According to r2SCAN meta-GGA, the (O_{N} + C_{N}) complex in wurtzite AlN (No. 186) (q = 0, point group Cs) has an average C–Al bond length over 4 bonds to the defect C of 1.892 Å, an average O–Al bond length over 3 bonds to the defect O of 1.940 Å and a total magnetic moment (spin contribution) of 0 Bohr magnetons.